Compound, Symmetry, Method, Result
YO, P-3m1, HSE06, calculated band gap 1.15 eV
Tl₂Se, P-3m1, r²SCAN+rVV10, absorption of a small sphere in water (400 to 700 nm) 5.7 μm²/μm³; absorption of a small sphere in water (700 to 1350 nm) 1.3 μm²/μm³